Computed values

harmonic transition-state theory on optB88-vdW//rev-vdW-DF2 run on bond scission of adsorbed CH₂C(C)OH that gives CHC(C)OH* and H* on iridium (211) (remark: the same calculation in rev-vdW-DF2 missed its lab check on barriers) finished: log10(k_f/s⁻¹) at 200 °C = 12.9, log10(k_f/s⁻¹) at 300 °C = 13.0, log10(k_f/s⁻¹) at 400 °C = 13.0, log10 of the reverse rate constant in s⁻¹ at 300 °C, per site at unit coverages = 4.9
harmonic transition-state theory on r2SCAN+rVV10//rev-vdW-DF2 run on reaction Ru(dmpd)* → Ru(CH3C(CH2)CC(CH2)CH3)* + H* on Ru(10-11), dmpd: 2,4-dimethylpentadienyl (remark: the same calculation in rev-vdW-DF2 missed its lab check on barriers) finished: log10(k_f/s⁻¹) at 200 °C = 5.5, log10(k_f/s⁻¹) at 300 °C = 6.8, log10(k_f/s⁻¹) at 400 °C = 7.8, log10 of the reverse rate constant in s⁻¹ at 300 °C, per site at unit coverages = 3.1
harmonic transition-state theory on rev-vdW-DF2 run on splitting of Al(CH₃)ClI* into AlClI* + CH₃* on the mixed aluminum/scandium-terminated Al₃Sc(111) surface (remark: this method missed its lab check on barriers) finished: log10(k_f/s⁻¹) at 200 °C = 1.7, log10(k_f/s⁻¹) at 300 °C = 3.5, log10(k_f/s⁻¹) at 400 °C = 4.8, log10 of the reverse rate constant in s⁻¹ at 300 °C, per site at unit coverages = 7.9, log10 of the reactive sticking probability at 300 °C = 0.0
harmonic transition-state theory on optB88-vdW//rev-vdW-DF2 run on reaction MoCp(CO)2(NO)* → Mo(cyclo[CCHCHCHCH])(CO)2(NO)* + H* on Mo(321) (remark: the same calculation in rev-vdW-DF2 missed its lab check on barriers; it probably has a faster way to split) finished: log10(k_f/s⁻¹) at 200 °C = 0.5, log10(k_f/s⁻¹) at 300 °C = 2.6, log10(k_f/s⁻¹) at 400 °C = 4.2, log10 of the reverse rate constant in s⁻¹ at 300 °C, per site at unit coverages = -2.2, log10 of the reactive sticking probability at 300 °C = 0.0